{"compound": "isolated slab with 4 metal-atom layers built from bulk ferroelectric Pca21 Hf0.5Zr0.5O2 in the (101) orientation", "system": "polar axis along c, alternating Hf and Zr planes, clean surfaces", "method": "r2SCAN+rVV10", "remark": "not checked against measurements", "energy of the crystal that it was cut from relative to the bulk monoclinic (P21/c) phase [meV per cation]": 38.7, "vacuum level at the polarization's positive face minus that at its negative face [eV]": -0.95}
{"compound": "isolated slab with 4 metal-atom layers built from bulk ferroelectric Pca21 ZrO2 in the (010) orientation", "system": "c as the polar axis, 2 O removed from each side per 27 Å² cell, 2 F added for every O removed", "method": "one-shot HSE06 on r2SCAN+rVV10 orbitals and geometries", "remark": "not checked against measurements", "energy of the crystal that it was cut from relative to the bulk monoclinic (P21/c) phase [meV per cation]": 62.4}
{"compound": "freestanding nanosheet of polar Pmn2_1-phase HfO2 with (011) faces and 5 cation layers", "system": "indexed on a 3.4 × 5.1 × 3.8 Å cell, with 4 H2O taken up on each face per 43 Å² cell, faces named by its polarization as cut", "method": "LDA on r2SCAN+rVV10 geometries", "remark": "not checked against measurements", "energy of the crystal that it was cut from relative to the bulk monoclinic (P21/c) phase [meV per cation]": 101.0}